Calculated properties

Q: What does LDA give for orthorhombic AlCo2Si [Immm]?
A: The density of electronic states g(E) within roughly 0.4 eV on either side of the Fermi level is 0.615 states/eV per atom, the spin polarisation near the Fermi level is 2.83 % and the largest on-site spin moment is 0.462 μB.

Q: What does PBEsol give for monoclinic ordered Pt5In0.5Ga0.5 [C2/m]?
A: The density of electronic states g(E) within roughly 0.4 eV on either side of the Fermi level is 0.826 states/eV per atom, the isotropic shear modulus μ (Hill approximation) is 66.36 GPa, the E_VRH is 183.0 GPa, the maximum phonon frequency at Γ (simulation cell) is 202.8 cm^-1, the ΔE_mix vs. Cmmm Pt5In and Cmmm Pt5Ga is 7.267 meV atom⁻¹ and the Hill-averaged Poisson ratio is 0.379.